Simulation summary

| crystal | space group | case | functional | result |
|---|---|---|---|---|
| CaAgP | P-62m | +1.5% uniaxial strain along [0001], other dimensions held | DFT-PBE | strain energy 1.509 meV per atom; tension-positive uniaxial stress 1.800 GPa |
| Mn2FeNi | P4/mmm | -1.5% uniaxial strain along [110] | MACE-MPA-0 (machine-learned potential) | strain energy 0.844 meV per atom; tension-positive uniaxial stress -1.406 GPa |
| 2H-MoTe2 | P63/mmc | -1% uniaxial strain along [11-20] | vdW-DF-cx | strain energy 1.089 meV per atom; tension-positive uniaxial stress -1.294 GPa |
| LiBiCl4 | - | nanosheet, +0.75% equibiaxial in-plane strain | PET-OMAD-S+D3(BJ) (machine-learned potential) | strain energy 0.391 meV per atom; mean in-plane 2D stress (positive = tensile) 0.195 N/m |